First-principles data

## BaCu<sub>2</sub>Se<sub>2</sub> (space group Pnma)
DFT-r2SCAN results
energy cost of selenium loss to the elemental solid: 0.47 eV per Se atom
mass fraction released as Se in the first step: 18.7 %

## KScSe<sub>2</sub> (space group R-3m)
r2SCAN+rVV10 results
energy cost of selenium loss to the elemental solid: 3.75 eV per Se atom
mass fraction released as Se in the first step: 43.5 %